Calculated properties

| Crystal | Case | Functional | Remark | Result |
|---|---|---|---|---|
| V_O with NH added, near the amorphous SiO2/amorphous InGaZnO4 interface | 0.3 Å into the amorphous SiO2 from interface 1 | HISS | one site in one model; a metastable level in HSE06; the passivant doesn't stay bonded at the defect; includes a wider rearrangement of the stack; an unsure charge correction; the same calculation in HSE06 missed its lab check | E(+6/+5) − EV, with EV of amorphous InGaZnO4 2.60 eV; E(+5/+4) − EV, with EV of amorphous InGaZnO4 0.63 eV; E(+4/+3) − EV, with EV of amorphous InGaZnO4 1.17 eV |
| V_Ga decorated with H near the a-HfO2/a-InGaZnO4 interface | 1.0 Å into the amorphous InGaZnO4 from interface 1 | DFT-r2SCAN | one site in one model; a metastable level in HSE06; the glass itself may hold the carrier; includes a wider rearrangement of the stack; an unsure charge correction; a broken-symmetry spin state; the same calculation in HSE06 missed its lab check | E(+4/+3) − EV, with EV of amorphous InGaZnO4 0.39 eV |
| O vacancy with added N near the amorphous Al2O3/amorphous InGaZnO4 interface | 0.6 Å into the amorphous Al2O3 from interface 1 | TASK | one site in one model; a metastable level in HSE06; the passivant doesn't stay bonded at the defect; the defect moves or rebonds away from this site; includes a wider rearrangement of the stack; its depth differs with its charge; the same calculation in HSE06 missed its lab check | E(+4/+3) − EV, with EV of amorphous InGaZnO4 1.88 eV |